transition-state theory on r2SCAN+rVV10 run on ZrSiO₄ (amorphous), reaction Si-O + H2 → Si-H + H-O of one molecule with one Si-O bond, single site chosen for a low-energy product: bond length 1.67 Å, Si under attack bound to 4 O, departing O bound to 1 Si and 2 Zr with angles of 98° and 105° to that bond (remark: not checked against measurements; a learned potential made the glass; may be several orders of magnitude too high; the search is unsure in glasses with a metal; no tunnelling or back reaction) finished: log₁₀ k (k in s⁻¹, from the reactant complex, 25 °C) = -19.1, decadic logarithm of the rate in s⁻¹, normalised per bond, with the dissolved molecules in equilibrium with 1 bar of gas at 25 °C = -23.8
HSE06 ΔSCF on r2SCAN+rVV10 geometries run on bare α-Al₂O₃ (11̄02) substrate, surface Al atom (bonded to 5 O, and to N of the adsorbate; 0.2 Å below the adsorbate-free surface's top heavy atom) beside intact adsorbed aniline, adsorbed at a surface density of 0.82 × 10¹⁴ per cm² finished: Al 2p3/2 CLS relative to the substrate component = 0.01 eV
r2SCAN run on baddeleyite (ZrO₂), Ge–Ti complex (Ge_Zr–Ti_Zr), defect charge of -2 finished: Bader charge on a single O atom at 4.4 Å from the defect centre = -1.31 e, Bader charge on a single Zr atom at 5.2 Å from the defect centre = 2.67 e, Bader charge on a single O atom at 6.1 Å from the defect centre = -1.30 e
DD-r2SCAN run on monoclinic Ga₂O₃, Ca–vacancy complex (Ca_Ga–V_O), Ga site with 4 O neighbours at a mean 1.84 Å and O site with 3 Ga neighbours at a mean 1.91 Å, magnetic moment 1 μ_B at q = +2 and 0 μ_B at q = +1, metastable configuration at q = +1 (remark: the host also self-traps holes; such barriers missed their lab check, and real ones can be far lower) finished: classical hole capture barrier at charge +1 from the configuration coordinate diagram = 0.00 eV, ΔE_b for h⁺ capture (Marcus), initial charge state +1 = 0.00 eV
RPBE on r2SCAN+rVV10 geometries run on short-circuited Rh(111)/Hf₀.₅Zr₀.₅O₂(111)/Rh(111) capacitor with the film in the ferroelectric Pca2_1 phase, 6 cation planes thick, ordered alloy, fcc Rh strained to fit the film, abrupt single-domain model, polarization counted from cubic fluorite, with 1/2 O added for each outermost cation at its top interface, polarized away from the top interface (remark: not checked against measurements) finished: ΔΦ_Bn (top interface, vs. stoichiometric interface) = 0.52 eV
RPBE//rev-vdW-DF2 run on reaction Sc(Me-amd)Cp2* → Sc(CH3NC(CH3)NCH2)Cp2* + H* on Al/Sc-terminated Al3Sc(111) precovered with 2.0 (Cp) per nm², 2.03 nm² cell, Me-amd: N,N'-dimethylacetamidinate (remark: any barrier to entering the layer is left out) finished: transition-state energy relative to the gas-phase reactant = 1.84 eV
r2SCAN run on hexagonal La₂O₃, Si–O complex (Si_La–Oᵢ), charge -1, on the O site with 4 La at 2.37 to 2.45 Å, atom: Si with 4 O at 1.63 to 1.68 Å, part of the defect finished: ground-state partial charge on silicon from Bader analysis = 3.16 e
binary-encounter-Bethe (BEB) theory on G0W0 levels//ωB97X-D3(BJ) run on gaseous SeMe, name: methylselenium (remark: this method missed its lab check) finished: σ_max (total electron-impact ionization) = 7.85 Å²
r2SCAN run on a-InGaZnO (In:Ga:Zn = 1:2:1), O atom (neighbours Ga at 1.79 Å (which has 4 O), Zn at 1.94 Å (4 O), Ga at 2.00 Å (4 O); 2.64 Å from the defect) at interstitial H (charge -1; as H on metal; nearest metals Ga at 1.6 Å, Ga at 2.7 Å, Zn at 2.7 Å, Zn at 3.0 Å and Zn at 3.3 Å) (remark: not checked against measurements; a learned potential made the glass; usually not the lowest form at this charge; without the cell's charged background, about 0.2 eV higher per unit of positive charge; with the core hole its sign may differ) finished: O 1s XPS binding energy shift (initial-state approximation) referenced to the mean of all O sites in the defect-free film = -0.16 eV, initial-state chemical shift of the O 1s XPS binding energy from the same atom's defect-free value = -0.88 eV
r2SCAN+rVV10 run on Y₂Si₂O₇ (amorphous), one Ar atom, static, min.-energy site, 1 cell, d(center–nearest atom) = 2.44 Å in pristine glass, min. contact d(Ar···O) = 2.68 Å (remark: a learned potential made the glass) finished: harmonic wavenumber ν̃ of the highest-frequency guest mode in a rigid glass matrix = 220 1/cm, 2nd highest harmonic frequency of the guest (host atoms fixed) = 160 1/cm, 3rd highest guest harmonic frequency in the frozen-host approximation = 110 1/cm
TASK on r2SCAN geometries run on Mg-doped GaAlAs₂ (P-4m2, 3.12% of Ga sites substituted, 3.4×10²⁰ cm⁻³), atomically ordered alloy, neutral dopants on a regular lattice, r2SCAN cell of the dopant-free crystal, SOC off (remark: the same calculation in HSE06 missed its lab check) finished: optical mass m_opt of the pristine host in the rigid-band approximation (RBA) at equivalent hole doping = 0.464 m_0, bare plasma energy for the same number of holes in the rigid bands of the undoped host = 1.01 eV
RPBE//rev-vdW-DF2 run on dissociation of adsorbed SiI₃OC(CH₃)(CHC(CH₃)(O)) into adsorbed SiI₂OC(CH₃)(CHC(CH₃)(O)) and an adsorbed I atom on the Co/Si-terminated (110) surface of CoSi₂ (remark: the saddle has no imaginary mode on a rigid slab) finished: transition-state energy relative to the gas-phase reactant = 0.60 eV
LDA run on 8-formula-unit SrZrO₃ perovskite supercell with 1 Y substituted for Zr and 1 F for O, 0 K clamped monodomain response, lowest-energy atomic arrangement found, zero-stress geometry in P1, axes a_pc ≤ b_pc ≤ c_pc (remark: not checked against measurements; the cell is polar, so this may be a frozen ferroelectric's response) finished: ΔD/(ε_0 ΔE) along a between E = ±1 MV/cm = 34.8, ΔP_a at E = 1 MV/cm (stiffer polarity) = 2.99 μC cm⁻², energy storage density at 1 MV/cm along the a axis, in the stiffer sense = 1.49 J/cm³, change in a-axis polarization from 0 to 1 MV/cm for the field polarity with the larger response = 3.00 μC cm⁻², dielectric energy density under 1 MV/cm applied in the more polarizable sense along a = 1.50 J/cm³
r2SCAN+rVV10 run on As₂Se₃ in C2/m, Gd incorporated on the As sublattice, 4i Wyckoff site, 6 Se neighbours, mean distance 2.68 Å finished: net atomic charge of Gd from Bader analysis, defect charge state 0 = 1.81 e
PBEsol on r2SCAN+rVV10 geometries run on free-standing (011) slab of monoclinic (P21/c) Hf₀.₅Zr₀.₅O₂ with 8 cation layers, Hf/Zr alternating plane by plane, after adsorption of 3 HCl per side per 38 Å² cell (remark: not checked against measurements) finished: surface energy σ (mean of both faces, relative to the crystal and free HCl at 0 K) = -0.29 J/m^2, relative energy (references: bulk monoclinic P21/c and free HCl, 0 K) = -85.0 meV per cation, adsorption energy per HCl relative to the bare film (negative if favorable) = -1.446 eV
r2SCAN+rVV10 run on uncovered (110) face of molybdenum, band of the C-H stretch of CH2 bonded to two Mo and N (the lower in wavenumber of 2 such; one mode per cell) at the reacting site after the step NMe2* → MeN=CH2* + H* (earlier: NMe2 is adsorbed alone), cell covering 1.1 square nanometres (remark: the product may have lower forms) finished: average length of the stretching bonds = 1.154 angstrom, bond-parallel Cartesian force constant k_∥ between the two bonded atoms = 16.9 eV/Å²